r2SCAN with HSE06 band edges run on Ag3P11 (silver phosphide) (space group Cm), P-site S (S_P), Wyck. 2a, frac. coords. 0.81 0 0.04 finished: ZPL position for hole capture by a center of charge 0 = 0.94 eV, lattice relaxation energy for hole capture by the 0 charge state = 0.54 eV, mean phonon energy ħω for hole capture at q = 0 = 22 meV, HR factor S, lower limit (h⁺ capture, charge state 0) = 25.2, classical activation barrier to radiationless hole capture at a centre of charge 0 = 0.07 eV
r²SCAN run on intermetallic SrAu3Al2 (space group Pnma), (0 0 1) facet, Au-terminated, with Au and 2 Al beneath finished: out-of-plane displacement of outer gold atoms (positive away from the slab centre) = -0.27 Å
r²SCAN run on Y8SiAs4S3 (space group R-3m), (01-12) surface, ending in Y4SiAs2S over Y4As2S2 and, on the other side, ending in Y4As2S2 over Y4SiAs2S finished: mean surface energy γ = 0.73 J/m^2, mean direction-averaged surface stress (tensile positive) = 1.4 N/m
PBE0 run on beta-Ga2O3, Li-Si pair (Li_Ga–Si_Ga) finished: complex binding energy (positive if bound) for Li_Ga^0 + Si_Ga^+ ⇌ (Li_Ga–Si_Ga)^+ = 0.46 eV, complex binding energy (positive if bound) for Li_Ga^- + Si_Ga^+ ⇌ (Li_Ga–Si_Ga)^0 = 0.69 eV, complex binding energy (positive if bound) for Li_Ga^2- + Si_Ga^+ ⇌ (Li_Ga–Si_Ga)^- = 0.97 eV
r²SCAN run on ThAs2 (space group P4/nmm), (001) surface, ending in As over Th finished: WF = 5.19 eV
HSE06 run on CuCoF4 (copper cobalt fluoride) (space group Cmmm), (1 1 0) facet, F-terminated, with Cu beneath, from the bulk band edges finished: electron affinity = 5.03 eV
r²SCAN run on MnFe4B2P (space group I4/mcm), (1 1 0) facet, terminated by 2 Fe, with Mn2P2 beneath finished: WF = 4.27 eV
r2SCAN with HSE06 band edges run on α-Bi2O3 (space group P21/c), Bi interstitial (Bi_i) finished: ZPL position for hole capture by a center of charge +2 = 1.92 eV, lattice relaxation energy for hole capture by the +2 charge state = 0.72 eV, PL band maximum ħω_max for radiative capture of a VBM hole in charge state +2 = 1.21 eV, emission FWHM at 300 K for hole capture in charge state +2 = 0.48 eV